DFT results

Within DFT (PBEsol), atomic silicon adsorbed on the (100) surface of cubic Cu (Fm-3m, cubic) ((9 -1 1) vicinal without reconstruction, 11.4 Å wide terraces separated by steps running along [011], Si–Si spacing 7.6 Å parallel to the steps) (remark: the same calculation in r2SCAN+rVV10 missed its lab check) is found to have an energetic preference for the best step site over the best terrace site (positive for accumulation at steps) of 0.38 eV, a step energy change Δβ per unit length (Si moved from terrace to step) of -50 meV/Å, a log₁₀ of the step/terrace Boltzmann population ratio per site at 25 °C (lowest-energy site of each, dilute limit) of 6.4, a log₁₀ of the step/terrace Boltzmann population ratio per site at 200 °C (lowest-energy site of each, dilute limit) of 4.0 and a log₁₀ of the step/terrace Boltzmann population ratio per site at 400 °C (lowest-energy site of each, dilute limit) of 2.8.

Within RPBE on rescaled PBEsol geometries, the Sn impurity on the (111) surface of cubic Rh (Fm-3m, cubic) (tin coverage of one atom per 8.0 Å of step, on unreconstructed vicinal (332) with terraces of width 12.3 Å and close-packed B steps exposing triangular microfacets) (remark: the same calculation in r2SCAN+rVV10 missed its lab check) is found to have an energetic preference for the best step site over the best terrace site (positive for accumulation at steps) of 0.34 eV, a step energy change Δβ per unit length (Sn moved from terrace to step) of -42 meV/Å, a log₁₀ of the step/terrace Boltzmann population ratio per site at 25 °C (lowest-energy site of each, dilute limit) of 5.8, a log₁₀ of the step/terrace Boltzmann population ratio per site at 200 °C (lowest-energy site of each, dilute limit) of 3.7 and a log₁₀ of the step/terrace Boltzmann population ratio per site at 400 °C (lowest-energy site of each, dilute limit) of 2.6.

Within RPBE on rescaled PBEsol geometries, the solute Ru on the (111) surface of Ir (Fm-3m) (unreconstructed, with the B step (close-packed, with a triangular microfacet), on the vicinal (332) surface with terraces 12.5 Å wide, one Ru per 8.1 Å of step) (remark: the same calculation in r2SCAN+rVV10 missed its lab check) is found to have an energetic preference for the best step site over the best terrace site (positive for accumulation at steps) of 0.12 eV, a step energy change Δβ per unit length (Ru moved from terrace to step) of -15 meV/Å, a log₁₀ of the step/terrace Boltzmann population ratio per site at 25 °C (lowest-energy site of each, dilute limit) of 2.0, a log₁₀ of the step/terrace Boltzmann population ratio per site at 200 °C (lowest-energy site of each, dilute limit) of 1.3 and a log₁₀ of the step/terrace Boltzmann population ratio per site at 400 °C (lowest-energy site of each, dilute limit) of 0.9.

The solute Al on the (111) surface of Co (Fm-3m) (unreconstructed, with the B step (close-packed, with a triangular microfacet), on the vicinal (332) surface with terraces 11.3 Å wide, one Al per 7.3 Å of step) was studied in r2SCAN+rVV10 on rescaled PBEsol geometries (remark: this method missed its lab check), where its energetic preference for the best step site over the best terrace site (positive for accumulation at steps) equals 0.17 eV, its step energy change Δβ per unit length (Al moved from terrace to step) equals -23 meV/Å, its log₁₀ of the step/terrace Boltzmann population ratio per site at 25 °C (lowest-energy site of each, dilute limit) equals 2.9, its log₁₀ of the step/terrace Boltzmann population ratio per site at 200 °C (lowest-energy site of each, dilute limit) equals 1.8 and its log₁₀ of the step/terrace Boltzmann population ratio per site at 400 °C (lowest-energy site of each, dilute limit) equals 1.3.